First-principles data

cubic diamond (C), substitutional Hg, charge -1, spin 1/2, about C3v symmetry, nucleus: Hg with 4 C at 1.92 to 1.96 Å, part of the defect, 1.96 Å from the atom with the most spin
functional: PBEsol on HSE06 geometries
remark: a mean over unlike nuclei or directions; the isotropic part lacks core polarization
¹⁹⁹Hg isotropic hyperfine parameter a: -81.7 MHz
anisotropic ¹⁹⁹Hg hyperfine constant b (A∥ = a + 2b): 318 MHz

4H-SiC, Hg dopant on a Si site, 4H polytype, charge +1, spin 3/2, on the hexagonal site of Si, about C3v symmetry, nucleus: Hg with 4 C at 2.18 to 2.19 Å, part of the defect, 2.18 Å from the atom with the most spin
functional: HSE06
remark: the isotropic part lacks core polarization
¹⁹⁹Hg isotropic hyperfine parameter a: -1130 MHz
anisotropic ¹⁹⁹Hg hyperfine constant b (A∥ = a + 2b): 1.15 MHz

wurtzite GaN (P63mc), Hg on Ga's site, charge 0, spin 1/2, about Cs symmetry, nucleus: Hg with 4 N at 2.17 to 2.32 Å, part of the defect, 2.32 Å from the atom with the most spin
functional: DD-PBE0 on HSE06 geometries
remark: the isotropic part lacks core polarization
¹⁹⁹Hg isotropic hyperfine parameter a: -1107 MHz
anisotropic ¹⁹⁹Hg hyperfine constant b (A∥ = a + 2b): 103 MHz